We ran PBEsol on orthorhombic AlPt2Ge (Pmc21) and found that its ΔH_f is -0.7 eV atom⁻¹.

We ran r²SCAN on tetragonal Ni2PtFe (P4/mmm) and found that its ΔH_f is -0.2 eV atom⁻¹.

When orthorhombic In3Ru6TaZr2 (Cmmm) is calculated with r2SCAN+SOC, the ΔH_f is -0.4 eV atom⁻¹.

We ran PBEsol on CaAl2Si2-type Mg2BaAs2 (P-3m1) and found that its ΔH_f is -1.0 eV atom⁻¹.